Calculated properties

ordered Cd0.5Zn0.5SiAs2 (I-4), light: 638, lifetime: 1, gap: HSE06, bands: semilocal | a photovoltaic cell's simulation (drift-diffusion, with HSE06's gap and AMSET on r2SCAN's bands) | cell efficiency under the laser at 638 nm 51.2 % | open-circuit voltage under the laser at 638 nm 1.21 V | short-circuit current per watt under the laser at 638 nm 501 mA/W | fill factor under the laser at 638 nm 85 %